- bare W(110), tris(methylcyclopentadienyl)yttrium adsorbed on a full inhibitor layer of aniline (bound by aniline → C6H6N* + ½ H2; 2.7 per nm²), less one molecule per cell,, 1.48 nm² cell: transition-state theory on optB88-vdW//r2SCAN+rVV10 (remark: not checked against measurements; with estimated vibrations) Arrhenius E_des for intact molecular desorption at 250 °C 1.58 eV, log10 of the first-order rate constant for molecular desorption in s⁻¹ at 150 °C 1.0, log10 of the first-order rate constant for molecular desorption in s⁻¹ at 250 °C 4.6, log10 of the first-order rate constant for molecular desorption in s⁻¹ at 350 °C 7.1
- amorphous HfO2 surface bearing 6.7 OH groups per nm², tetrakis(dimethylamido)hafnium adsorbed on a full inhibitor layer of butyltrihydroxysilane (bound by Si(nBu)(OH)3 + OH* → SiC4H11O3* + H2O; 4.2 per nm²), less one molecule per cell,, in-plane cell area 1.19 nm²: transition-state theory on ωB97M-V//r2SCAN+rVV10 (remark: not checked against measurements; one patch of a glass that a learned potential made; the reference layer relaxed to a lower form; with estimated vibrations) Arrhenius E_des for intact molecular desorption at 250 °C 0.94 eV, log10 of the first-order rate constant for molecular desorption in s⁻¹ at 150 °C 7.9, log10 of the first-order rate constant for molecular desorption in s⁻¹ at 250 °C 10.1, log10 of the first-order rate constant for molecular desorption in s⁻¹ at 350 °C 11.5
- clean Ru(10-10), MoO2Cl2 adsorbed on a full inhibitor layer of (dimethylamino)trimethylsilane (bound by SiMe3(NMe2) → SiC5H14N* + ½ H2; 2.2 per nm²), in-plane cell area 0.92 nm²: transition-state theory on r2SCAN+rVV10 (remark: not checked against measurements; r2SCAN+rVV10's magnetism here may be an artefact; with estimated vibrations) Arrhenius E_des for intact molecular desorption at 400 °C 3.71 eV, log10 of the frequency factor for molecular desorption in s⁻¹ at 400 °C 17.4, log10 of the first-order rate constant for molecular desorption in s⁻¹ at 250 °C -18.4, log10 of the first-order rate constant for molecular desorption in s⁻¹ at 400 °C -10.4, log10 of the first-order rate constant for molecular desorption in s⁻¹ at 550 °C -5.4
- TiN(100) (clean surface), tricarbonyl(trimethylenemethane)ruthenium adsorbed on a full inhibitor layer of phenol (bound by phenol → C6H5O* + ½ H2; 5.6 per nm²), less one molecule per cell,, in-plane cell area 1.78 nm²: transition-state theory on r2SCAN+rVV10 (remark: not checked against measurements; with estimated vibrations) Arrhenius E_des for intact molecular desorption at 250 °C 0.65 eV, log10 of the frequency factor for molecular desorption in s⁻¹ at 250 °C 17.6, log10 of the first-order rate constant for molecular desorption in s⁻¹ at 150 °C 9.8, log10 of the first-order rate constant for molecular desorption in s⁻¹ at 250 °C 11.3, log10 of the first-order rate constant for molecular desorption in s⁻¹ at 350 °C 12.3
- amorphous SiO2 surface bearing 4.1 OH groups per nm², (cyclopentadienyl)tris(dimethylamido)zirconium adsorbed on a full inhibitor layer of (dimethylamino)trimethylsilane (bound by SiMe3(NMe2) + H* → SiC3H9* + C2H7N; 2.8 per nm²), less one molecule per cell,, in-plane cell area 1.45 nm²: transition-state theory on ωB97M-V//r2SCAN+rVV10 (remark: not checked against measurements; one patch of a glass that a learned potential made; the slab has a lower form; with estimated vibrations) Arrhenius E_des for intact molecular desorption at 250 °C 0.72 eV, log10 of the first-order rate constant for molecular desorption in s⁻¹ at 150 °C 10.4, log10 of the first-order rate constant for molecular desorption in s⁻¹ at 250 °C 12.1